## molybdenum, (111)-cut slab, approximately 10 Å thick, with Nb on the outermost Mo sites
PBEsol results
work function: 3.65 eV

## orthorhombic W2MoSi6 (C222, no. 21), (001)-oriented surface, d_slab = 19.8 Å
r2SCAN results
work function: 4.16 eV

## InGaAlSb3 (Imm2), (100) surface, 6.7 Å film
PBEsol+D3 results
remark: doubtful
work function: 4.56 eV

## L12 Fe3Pt (Pm-3m), (111) surface, 6.5 Å film
PBE results
work function: 4.82 eV